First-principles data

r2SCAN with semicore states predicts that an In atom (bonded to 6 O at 2.09 to 2.41 Å) in low-density amorphous InGaZnO$_{4}$ (5.53 g/cm³) (pristine, quenched model 4) (remark: such values missed their lab check, which had only other elements; a learned potential made the glass) has a nuclear quadrupole interaction constant C_Q(¹¹⁵In) of -161 MHz.